Calculated properties

the transition state in the aqueous cleavage of the Si-Ge bond of Si(GeH3)(OH)2-GeH3 (a cluster model of SiGe) by HF (no further explicit waters, etchant at 1 mol/L, direct path with no adduct; at this point: Si-F forms, Si-Ge breaks and H transfer) was studied in ωB97M-V/SMD//B3LYP-D4, where its Wiberg bond order between the central Si and the leaving Ge equals 0.37, its intrinsic atomic orbital (IAO) charge on the Si center equals 1.33 e, its IAO charge on the leaving Ge equals 0.36 e and its Wiberg bond order of the Si–F bond being formed equals 0.13.
the third transition state in the aqueous cleavage of the Si-Ge bond of Si(GeH3)(OH)2-GeH3 (a cluster model of SiGe) by HF with HCl (3 further explicit waters, etchant at 1 mol/L, its parts already together, associative path; at this point: Si-Ge breaks) was studied in ωB97M-V/SMD//B3LYP-D4, where its Wiberg bond order between the central Si and the leaving Ge equals 0.19, its intrinsic atomic orbital (IAO) charge on the Si center equals 1.52 e and its IAO charge on the leaving Ge equals -0.36 e.
the transition state in the aqueous cleavage of the Si-Ge bond of SiH3-GeH3 (a cluster model of SiGe) by HF with H3O⁺ (3 further explicit waters, etchant at 1 mol/L, its parts already together, direct path with no adduct; at this point: Si-F forms, Si-Ge breaks and 3 H transfers) was studied in ωB97M-V/SMD//B3LYP-D4, where its Wiberg bond order between the central Si and the leaving Ge equals 0.51, its intrinsic atomic orbital (IAO) charge on the Si center equals 0.85 e, its IAO charge on the leaving Ge equals -0.18 e and its Wiberg bond order of the Si–F bond being formed equals 0.42.